At the PBEsol level, interstitial nitrogen at the coincidence boundary between RuAl(110) and the O-terminated (0001) surface of α-quartz SiO2 (one solute atom per 1.26 nm², with SiO2 strained 1.1% and -1% to fit a 10:6 surface-cell match at 0° rotation) (remark: not checked against measurements; an idealized interface, with no sites tried inside the SiO2; the partner has distorted; the interface was relaxed in a higher electronic state) shows an E_seg at the most stable site, relative to a bulk RuAl interstitial site (negative = bound) of -1.38 eV.